First-principles data

DFT (r2SCAN) run on RuPtP (space group Pnma) finished: shortest Ru–P bond length = 2.29 Å, shortest Pt–P bond length = 2.36 Å
DFT (r2SCAN) run on RhPt4In (space group C2/m) finished: minimum Pt–Pt interatomic distance = 2.73 Å, shortest Rh–Pt bond length = 2.78 Å, shortest Rh–In bond length = 2.79 Å
r2SCAN+rVV10 run on Rb2MgHgI6 (space group P1) finished: shortest Mg–I bond length = 2.73 Å, shortest Hg–I bond length = 2.77 Å, shortest Rb–I bond length = 3.66 Å
DFT (r2SCAN) run on Ba6Au5 (space group Immm) finished: shortest Ba–Au bond length = 3.42 Å
DFT (r2SCAN) run on Sc5Zr5Ga6 (space group Amm2) finished: shortest Zr–Ga bond length = 2.77 Å, shortest Sc–Ga bond length = 2.79 Å
r2SCAN+rVV10 run on NaCePu2Se4 (space group P2/m) finished: shortest Na–Se bond length = 2.96 Å, shortest Pu–Se bond length = 2.96 Å, shortest Ce–Se bond length = 2.98 Å
r2SCAN+rVV10 run on Tl2Ag2SnTe4 (space group Fmm2) finished: shortest Ag–Te bond length = 2.76 Å, shortest Sn–Te bond length = 2.77 Å, shortest Tl–Ag bond length = 3.49 Å
DFT (r2SCAN) run on La2ScZrPt2 (space group Ibam) finished: shortest Zr–Pt bond length = 2.70 Å, shortest Sc–Pt bond length = 2.75 Å, shortest La–Pt bond length = 2.89 Å
DFT (r2SCAN) run on Sr2UTiS6 (space group C2/m) finished: shortest Ti–S bond length = 2.45 Å, shortest U–S bond length = 2.61 Å, shortest Sr–S bond length = 2.98 Å
DFT (r2SCAN) run on HfNiRhIr (space group Pmmm) finished: shortest Hf–Rh bond length = 2.71 Å, shortest Ni–Ir bond length = 2.71 Å
DFT (r2SCAN) run on blödite (Na2Mg(SO4)2·4H2O) finished: shortest H–O bond length = 0.98 Å, shortest S–O bond length = 1.47 Å, shortest Mg–O bond length = 2.06 Å, shortest Na–O bond length = 2.36 Å
r2SCAN+rVV10 run on Fr2KGdCl6 (space group Fm-3m) finished: shortest Gd–Cl bond length = 2.65 Å, shortest K–Cl bond length = 2.94 Å, shortest Fr–Cl bond length = 3.95 Å